Cr at the Rh(111)/β-Si3N4(0001) coincidence interface, most energetically favourable site, 1 impurity atom per 1.56 nm², cell matching 25:3, misorientation 30°, strain on Si3N4 2%/2% | r²SCAN (remark: an idealized interface, with no sites tried inside the Si3N4) | nearest N neighbor distance of the Cr solute: 1.97 Å | nearest Rh neighbor distance of the Cr solute: 2.62 Å | QTAIM charge of the Cr solute: 1.15 e | local magnetic moment of the Cr solute from Hirshfeld analysis: 2.80 μ_B | Voronoi cell volume of the Cr solute: 14.3 Å3